First-principles data

rev-vdW-DF2//r²SCAN+rVV10 run on otherwise hydrogen-terminated Si(110) surface, reaction PH3(g) → PH2* + H* (dissociative adsorption) at two bonded surface atoms (bare Si and bare Si), 1.25 nm² supercell (remark: r2SCAN+rVV10 missed its lab check on barriers) finished: activation barrier (from the adsorbed state) = 0.58 eV, transition-state energy (relative to the separated reactants) = -0.39 eV, reverse barrier = 1.82 eV
rev-vdW-DF2//r²SCAN+rVV10 run on otherwise H-covered 3C-SiC(001)-2×1, reaction C2H2(g) → C2H2* (addition to dangling bonds; one C atom bonds to each site) at the two atoms of one dimer (bare Si and bare Si), 1.52 nm² supercell (remark: r2SCAN+rVV10 missed its lab check on barriers; a barrierless path may exist; its electronic state is in doubt; the saddle may be that of another motion) finished: activation barrier (from the adsorbed state) = 0.00 eV, transition-state energy (relative to the separated reactants) = -0.94 eV, reverse barrier = 2.35 eV
HSE06-D3(BJ)//r²SCAN+rVV10 run on amorphous Al2O3 with 7.2 OH/nm², reaction O-H* + Mo(NtBu)2(NMe2)2 → O-Mo(NtBu)2(NMe2)* + HNMe2 (Mo(NtBu)2(NMe2)2 = bis(tert-butylimido)bis(dimethylamido)molybdenum) at a full inhibitor layer of acetylacetone (enol) (bound by Hacac + OH* → C5H7O2* + H2O; 3.6 per nm²), less one molecule per cell,, surface cell area 1.11 nm² (remark: not checked against measurements; a lower path may exist; crowded by its periodic images; one patch of a glass that a learned potential made; the slab has a lower form) finished: activation barrier (from the adsorbed state) = 2.14 eV
HSE06-D3(BJ)//r²SCAN+rVV10 run on α-cristobalite SiO2(101) with 4.9 single silanols per nm², reaction Ga-O-H* + HfCl4 → Ga-O-HfCl3* + HCl (next cycle's ligand exchange; following O-H* + GaMe3 → O-GaMe2* + CH4 and then O-GaMe2* + H2O → O-GaMe(OH)* + CH4 and then O-GaMe(OH)* + H2O → O-Ga(OH)2* + CH4; the grafted Ga is bonded to one O and one OH of the surface), 1.63 nm² cell (remark: r2SCAN+rVV10 missed its lab check on barriers) finished: activation barrier (from the adsorbed state) = 1.08 eV, transition-state energy (relative to the separated reactants) = -0.74 eV, reverse barrier (from the adsorbed products) = 0.02 eV, overall barrier (largest rise from any state to a later one, desorption included) = 1.36 eV